a-SiO2 (4.1 OH/nm²), band of the antisymmetric C-H stretch of CH3 bonded to N (the higher in wavenumber of 2 such; one mode per cell) at the reacting site after the step (O)2Hf(NEtMe)2* + H2O → (O)2Hf(NEtMe)(OH)* + HNEtMe (earlier: Hf(NEtMe)4 binds at O-H and loses NEtMe as HNEtMe, then the grafted group loses NEtMe as HNEtMe to another O-H), supercell cross-section 1.5 nm²
functional: rev-vdW-DF2
remark: not checked against measurements; one small patch, and a learned potential made the glass; the product may have lower forms
absolute IR intensity A per cell (E-field perpendicular to the surface): 0.1 km/mol